InAl2PBi2 (P3m1) by GGA-PBEsol -> C33 92.30 GPa, C44 18.07 GPa, Poisson's ratio ν_H in the Hill approximation 0.319, aggregate compressional wave velocity V_P 3.572 km/s, polycrystalline shear wave velocity 1.842 km/s, elastic-constant Debye temperature T_D 198.7 K